First-principles data

Crystal & Space group & Method & Bulk modulus K [GPa] \\
\hline
CaGa$_2$S$_4$ (calcium thiogallate) & Cccm & r2SCAN meta-GGA & 44 \\
HoInSn & Cmcm & r2SCAN+rVV10 & 67 \\
Tb$_4$GaS$_3$ & Pm$\bar{3}$m & r2SCAN meta-GGA & 88 \\
BiHgO3 & R-3c & r2SCAN+rVV10 & 135 \\